Calculated properties

Crystal & System & Theory & Remark & Result \\
\hline
a free-standing (110) film of 6 cation layers cut from tetragonal (P42/nmc) ZrO2 & indexed on a 3.6 × 3.6 × 5.2 Å cell, in-plane lattice relaxed, with areas as cut, bare & r2SCAN+rVV10 & not checked against measurements & layer-resolved ECoN averaged over both slab faces, cation layer 1 from the surface 4.9; layer-resolved ECoN averaged over both slab faces, cation layer 2 from the surface 6.55; layer-resolved ECoN averaged over both slab faces, cation layer 3 from the surface 6.9 \\
a free-standing (211) film of 2 cation layers cut from antipolar orthorhombic (Pbca) Hf0.5Zr0.5O2 & indexed on a 10.0 × 5.2 × 5.1 Å cell, Hf and Zr in alternate planes, bare & r2SCAN+rVV10 & not checked against measurements; it may have no barrier to the lower form; only metastable & layer-resolved ECoN, cation layer 1 from the higher-E$_{vac}$ surface 5.6; layer-resolved ECoN, cation layer 2 from the higher-E$_{vac}$ surface 5.7 \\
freestanding HfO$_2$ membrane with (101) faces and 5 cation layers, derived from the tetragonal P42/nmc polymorph & Miller indices based on a 3.6 × 3.6 × 5.2 Å unit cell, relaxed in-plane lattice constants, areas taken before relaxation, unpassivated & r2SCAN+rVV10 & not checked against measurements; the film left that phase as it relaxed, and what it became depends on the search & layer-resolved ECoN averaged over both slab faces, cation layer 1 from the surface 6.4; layer-resolved ECoN averaged over both slab faces, cation layer 2 from the surface 6.7; layer-resolved ECoN averaged over both slab faces, cation layer 3 from the surface 6.7 \\
a free-standing (100) film of 10 cation layers cut from α-PbO2-type (Pbcn) TiO2 & indexed on a 4.5 × 5.5 × 4.9 Å cell, bare & r2SCAN+rVV10 & not checked against measurements & layer-resolved ECoN averaged over both slab faces, cation layer 1 from the surface 4.5; layer-resolved ECoN averaged over both slab faces, cation layer 2 from the surface 5.8; layer-resolved ECoN averaged over both slab faces, cation layer 3 from the surface 5.6; layer-resolved ECoN averaged over both slab faces, cation layer 4 from the surface 5.6; layer-resolved ECoN averaged over both slab faces, cation layer 5 from the surface 5.6 \\
unsupported 7-cation-layer slab model of the (11$\bar{2}$0) surface of α-Ga$_2$O$_3$ (corundum, R$\bar{3}$c) & 5.0 x 5.0 x 13.4 Å reference cell for hkl, uncovered surfaces & r2SCAN+rVV10 & not checked against measurements & layer-resolved ECoN averaged over both slab faces, cation layer 1 from the surface 4.3; layer-resolved ECoN averaged over both slab faces, cation layer 2 from the surface 5.4; layer-resolved ECoN averaged over both slab faces, cation layer 3 from the surface 5.7; layer-resolved ECoN averaged over both slab faces, cation layer 4 from the surface 5.7 \\
a free-standing (100) film of 8 cation layers cut from rutile (P42/mnm) SnO2 & bare & r2SCAN+rVV10 & not checked against measurements & layer-resolved ECoN averaged over both slab faces, cation layer 1 from the surface 4.9; layer-resolved ECoN averaged over both slab faces, cation layer 2 from the surface 6.0; layer-resolved ECoN averaged over both slab faces, cation layer 3 from the surface 6.0; layer-resolved ECoN averaged over both slab faces, cation layer 4 from the surface 6.0 \\
(10$\bar{1}$0)-cut slab of B4 (wurtzite, P63mc) AlN with 8 cationic layers and vacuum on both sides & uncovered surfaces & r2SCAN+rVV10 & not checked against measurements & layer-resolved ECoN averaged over both slab faces, cation layer 1 from the surface 3.4; layer-resolved ECoN averaged over both slab faces, cation layer 2 from the surface 4.0; layer-resolved ECoN averaged over both slab faces, cation layer 3 from the surface 4.0; layer-resolved ECoN averaged over both slab faces, cation layer 4 from the surface 4.0 \\